crystal, symmetry, system, functional, remark, result
cubic TiN, No. 225, "randomly distributed Al_Ti substitutional defects, Ti-site fraction 12%, overall site fraction 5.8/100, no phonons, direction-averaged", r2SCAN + Kubo-Greenwood on PBEsol geometries, not checked against measurements, electrical resistivity in the T → 0 limit 26.8 uOhm cm; specific residual resistivity of the defects ρ0/c 4.6 μΩ cm per % of sites
"Ir_5/β-Si3N4(10-10), NH2 density 4.5 nm⁻², NH density 4.5 nm⁻²", -, minimum-energy surface-parallel geometry, r2SCAN+rVV10, may include a change of the surface itself; the flat form isn't level, "min. d(Ir–Ir), intracluster 2.29 Å; shortest distance to a surface N atom 2.19 Å; overall charge state of the cluster from Bader charge analysis -0.41 e; sum of the Hirshfeld spin moments of the cluster atoms 4.7 μB; E_adh, frozen free-cluster reference (positive = bound) 6.26 eV"
H3PO4-aided aqueous reaction of water with the SiCN model cluster Si(OH)3-NHCH3 that breaks the Si–N bond, -, "3 additional explicit H₂O, etchant at 1 mol L⁻¹, associative reaction path", r2SCAN-D4/SMD//B3LYP-D4, "this method missed its lab check; in ωB97M-V/SMD it lies below a neighboring minimum, so is no barrier from that side", "relative Gibbs energy of TS2 (hydrogen transfer, 25 °C, separated reactants as zero) -28.1 kJ/mol"
orthorhombic RhSi(201) surface, No. 62, "outer planes as cut: Si/Si/Rh/RhSi at depths of 0.0/0.4/0.7/1.0 Å, axes: 5.6 × 3.1 × 6.4 Å", rev-vdW-DF2, not checked against measurements, surface energy per unit area (at mid-range chemical potentials) 2.45 J m⁻²; surface energy per unit area (Si-poor limit) 2.64 J m⁻²; surface energy per unit area (Si-rich limit) 2.26 J m⁻²